Calculations on COOH adsorbed on Ru(10-15) precovered with 2,4-dimethylpentadienyl at 1.2 per nm² (1.69 nm² cell, dmpd: 2,4-dimethylpentadienyl) with rev-vdW-DF2 (remark: this method missed its lab check on clean surfaces) yield a reaction energy to form it from the gases H2O, CH4 and H2 of 0.82 eV.
With RPBE//rev-vdW-DF2, we obtain for Ru/Si-terminated CsCl-type RuSi(110) precovered with 14.4 Si per nm², with Ru(PF3)2 adsorbed (A = 0.97 nm²) (remark: the same calculation in rev-vdW-DF2 missed its lab check on clean surfaces; the surface itself rearranges; the layer rearranges into a higher form than its reference, and a lower one may exist) a formation energy relative to Ru(s), HF(g), PH3(g) and H2(g) of -3.93 eV and a change in adsorption energy relative to the clean surface (positive = weaker binding) of -1.14 eV.
Calculations on the AlO adsorbate on the Al/Ru-terminated RuAl(110) facet with RPBE//rev-vdW-DF2 (remark: the same calculation in rev-vdW-DF2 missed its lab check) yield a ΔEf (vs. Al(s), H2O(g), H2(g)) of -0.85 eV.
With optB88-vdW//rev-vdW-DF2, we obtain for SiN(CH2CH(CH3)(O))(CH3)2 adsorbed on Ni(111) (remark: the same calculation in rev-vdW-DF2 missed its lab check) a formation energy relative to CH4(g), H2O(g), NH3(g), SiH4(g) and H2(g) of 2.54 eV.
With rev-vdW-DF2, we obtain for atomic H adsorbed on Ir(100) (remark: this method missed its lab check) an energy of formation from H2(g) of -0.64 eV.
Calculations on fluorine interstitial (F_i) in amorphous In-Zn oxide with In:Zn = 1:5 (site where it relaxes to a fluoride ion in the -1 charge state, d(F–Zn) = 1.96, 2.04, 2.10 Å, EF = EC, μ_F = ½E(F2)) with DD-PBE0 (remark: a learned potential made the glass; not checked against measurements; one site in one model) yield a defect formation energy E^f[X^q] for q = -1 of -2.98 eV.
Calculations on Al(CH3CH(CH2)CH3)Cp adsorbed on Al/Cu-terminated θ-CuAl2(101) with RPBE//rev-vdW-DF2 (remark: the same calculation in rev-vdW-DF2 missed its lab check) yield a ΔEf (vs. Al(s), CH4(g), H2(g)) of 9.75 eV.
Calculations on Ti(NH2)Cp2 adsorbed on N/Ti-terminated TiN(100) with rev-vdW-DF2 (remark: this method missed its lab check) yield a formation energy relative to Ti(s), CH4(g), NH3(g) and H2(g) of 7.99 eV.
Calculations on surface-bound CH3CH(CH2)CH3 on aluminum-terminated NiAl(100) with optB88-vdW//rev-vdW-DF2 (remark: the same calculation in rev-vdW-DF2 missed its lab check) yield a formation energy ΔEf with respect to gaseous CH4 and H2 of 1.40 eV.
With r²SCAN+rVV10, we obtain for substitutional S on the O site near the interface of amorphous SiO2 on monolayer MoS2 (2.5 Å into the amorphous SiO2 from interface 2, at a site bonded to 2 Si, Fermi level at the VBM of monolayer MoS2, against orthorhombic S8 and O2 molecules) (remark: one site in one model; not checked against measurements) an E^f (q = 0) of 3.17 eV.
Calculations on CN/Rh(100) with optB88-vdW//rev-vdW-DF2 (remark: the same calculation in rev-vdW-DF2 missed its lab check) yield a reaction energy to form it from the gases CH4, NH3 and H2 of 1.44 eV.
With HSE06 (relaxed in HSE06), we obtain for fluorine interstitial defect in amorphous In-Ga-Zn oxide of metal composition In:Ga:Zn = 1:1:2 (at a site where it rests at charge -1 as a fluoride ion, with F bonded to In at 2.14 Å, In at 2.22 Å, In at 2.36 Å, Zn at 2.42 Å, Fermi level at the conduction band minimum, against ½F2) (remark: a learned potential made the glass; not checked against measurements; one site in one model) a defect formation energy E^f[X^q] for q = -1 of -2.67 eV.
With r²SCAN, we obtain for an O vacancy near the Al2O3/As-terminated GaAs(001) interface (1.8 Å into the amorphous Al2O3 from interface 1, the upper As-terminated (001) face of GaAs against Al2O3, at a site bonded to 3 Al, Fermi level at the VBM of GaAs, against O2 molecules) (remark: one site in one model; not checked against measurements) an E^f (q = 0) of 6.28 eV and an E^f (q = -1) of 7.51 eV.
Calculations on SiH3SiHSiH3 adsorbate on the Si-terminated (011) surface of IrSi (axis setting b < a < c) precovered with 8.9 Cl atoms per nm² (A = 1.57 nm²) with rev-vdW-DF2 (remark: this method missed its lab check on clean surfaces; the layer rearranges into a higher form than its reference, and a lower one may exist) yield a formation energy ΔEf with respect to gaseous SiH4 and H2 of -0.52 eV.
With rev-vdW-DF2, we obtain for Zr(C2H5)CpCl2 adsorbed on Al-terminated D023-ZrAl3(110) (remark: this method missed its lab check; a bond is so stretched that an adsorbate may be little more than its pieces) a formation energy relative to Zr(s), CH4(g), HCl(g) and H2(g) of 1.55 eV.
Calculations on the TiCl adsorbate on the Si/Ti-terminated Ti5Si3(0001) facet with optB88-vdW//rev-vdW-DF2 (remark: the same calculation in rev-vdW-DF2 missed its lab check) yield a ΔEf (vs. Ti(s), HCl(g), H2(g)) of -2.46 eV.
Calculations on SiH3SiH2SiH2 adsorbed on Ni-terminated δ-Ni2Si(100) (axes b < a < c) precovered with 2.9 PF3 per nm² (1.05 nm² cell) with RPBE//rev-vdW-DF2 (remark: the same calculation in rev-vdW-DF2 missed its lab check on clean surfaces; the layer rearranges into a higher form than its reference, and a lower one may exist; an adsorbate has partly split) yield a formation energy ΔEf with respect to gaseous SiH4 and H2 of -1.07 eV and a change in adsorption energy relative to the clean surface (positive = weaker binding) of 1.42 eV.
With HISS, we obtain for an O vacancy near the o-HfO2(100)/a-Al2O3 interface (3.9 Å into the amorphous Al2O3 from interface 2, at a site bonded to 3 Al, Fermi level at the VBM of orthorhombic HfO2, against O2 molecules) (remark: one site in one model; not checked against measurements) an E^f (q = +1) of 2.68 eV and an E^f (q = 0) of 6.91 eV.
With optB88-vdW//rev-vdW-DF2, we obtain for the SiH3SiHSiH3 adsorbate on the NiSi(111) slab with mixed Ni–Si termination and a pre-existing adlayer of 8.6 CO units per nm² (A = 1.16 nm²) (remark: the same calculation in rev-vdW-DF2 missed its lab check on clean surfaces; the layer rearranges into a higher form than its reference, and a lower one may exist) a formation energy ΔEf with respect to gaseous SiH4 and H2 of 0.24 eV and a change in adsorption energy relative to the clean surface (positive = weaker binding) of 1.43 eV.
With r²SCAN, we obtain for interstitially incorporated C close to where the SiO2 film meets the 4H-SiC(1-100) substrate (5.1 Å into the amorphous SiO2 from interface 2, bonded to 1 O + 1 Si at charge +2, bonded to 1 O + 2 Si at charge -2, Fermi level at the VBM of 4H-SiC, against graphite) (remark: one site in one model; includes a wider rearrangement of the stack; its depth differs with its charge; not checked against measurements) an E^f (q = -1) of 6.99 eV.
Calculations on Cl occupying the oxygen site in a-InGaZnO4 cooled from the melt at 270 K/ps (Fermi level at Ec, reference states 1/2 Cl2 and 1/2 O2, first shell of the O site before defect formation: Ga 1.84 Å, Zn 2.05 Å, In 2.14 Å, Zn 2.18 Å) with DD-PBE0 (remark: a learned potential made the glass; not checked against measurements; one site in one model; includes a lasting rearrangement of the glass) yield a defect formation energy E^f[X^q] for q = +1 of 2.58 eV.
With HSE, we obtain for interstitial O at the interface between SiO2 and Si0.75Ge0.25(110) strained to the Si lattice (3.3 Å into the amorphous SiO2 from interface 1, bonded to 2 Si at charge 0, bonded to 2 Si at charge -2, Fermi level at the VBM of Si0.75Ge0.25, against O2 molecules) (remark: one site in one model; its rebonding leaves an atom further out short of a bond; not converged with the cell's size; not checked against measurements) an E^f (q = -2) of -0.83 eV.
Calculations on CH2 adsorbed on Mo(110) precovered with 1.7 C6H6 per nm² (1.75 nm² cell) with RPBE//rev-vdW-DF2 (remark: the same calculation in rev-vdW-DF2 missed its lab check on clean surfaces) yield a formation energy ΔEf with respect to gaseous CH4 and H2 of 0.83 eV.
Calculations on interstitial hydrogen near the interfaces of Si3N4 with the two polar faces of GaN (2.5 Å into the GaN from interface 2, the N face, (000-1), of GaN against Si3N4, bonded to 1 N at charge +1, bonded to 2 Ga at charge -1, Fermi level at the VBM of GaN, against H2 molecules) with r²SCAN (remark: one site in one model; the H stays a proton, with its electrons on the stack's own atoms; not checked against measurements) yield an E^f (q = 0) of 1.70 eV.